According to a mean-field microkinetic model on RPBE//rev-vdW-DF2 (worse than guessing on published processes), thermal ALD of WSi2 on Si-terminated tetragonal WSi2(112) from W(C6H6)2, then SiH3CH3 (doses: 10 Pa for 2 s then 100 Pa for 10 s, with 5 s purges) (remark: this model missed its lab check; the model has no sink for the precursor's carbon, so any that stays limits growth; saturation is unsure, as dense layers rebuild the surface; no growth of WSi2; that may be false, as this functional puts deposition too far uphill) has a net Si growth per cycle (100 °C) of 0.00 atoms/nm², a net W growth per cycle (100 °C) of 0.00 atoms/nm², a net Si growth per cycle (200 °C) of 0.00 atoms/nm² and a net W growth per cycle (200 °C) of 0.00 atoms/nm².
At the a mean-field microkinetic model on r²SCAN+rVV10//rev-vdW-DF2 (worse than guessing on published processes) level, thermal ALD of TiSi2 on Si-terminated C54-TiSi2(111) from Ti(CH3)2Cp2, then Si3H8 (doses: 10 Pa for 2 s then 100 Pa for 10 s, with 5 s purges) (remark: this model missed its lab check; the model has no sink for the precursor's carbon, so any that stays limits growth; saturation is unsure, as dense layers rebuild the surface; no growth of TiSi2, with solid SiC favoured; that may be false, as this functional puts deposition too far uphill) shows a net Si growth per cycle (400 °C) of 0.00 atoms/nm² and a net Ti growth per cycle (400 °C) of 0.00 atoms/nm².
At the a mean-field microkinetic model on rev-vdW-DF2 (worse than guessing on published processes) level, thermal ALD of TaSi2 on Si-terminated TaSi2(10-12) from Ta((CH3)3CN)(N(CH3)2)3, then Si3H8 (doses: 10 Pa for 2 s then 100 Pa for 10 s, with 5 s purges) (remark: this model missed its lab check; growth from the precursor alone may be false; the model has no sink for the precursor's carbon, so any that stays limits growth; saturation is unsure, as dense layers rebuild the surface; no growth of TaSi2, with solid Si3N4 favoured; that may be false, as this functional puts deposition too far uphill) shows a net Si growth per cycle (100 °C) of 0.00 atoms/nm², a net Ta growth per cycle (100 °C) of 0.00 atoms/nm², a net Si growth per cycle (300 °C) of 0.00 atoms/nm² and a net Ta growth per cycle (300 °C) of 0.00 atoms/nm².
According to a mean-field microkinetic model on optB88-vdW//rev-vdW-DF2 (worse than guessing on published processes), thermal ALD of TiSi on Si-terminated TiSi(210) (axes b < c < a) from TiI4, then SiH4 (doses: 10 Pa for 2 s then 100 Pa for 10 s, with 5 s purges) (remark: this model missed its lab check; some by-products' volatility is assumed; no growth of TiSi; that may be false, as this functional puts deposition too far uphill) has a net Si growth per cycle (400 °C) of 0.029 atoms/nm² and a net Ti growth per cycle (400 °C) of 0.015 atoms/nm².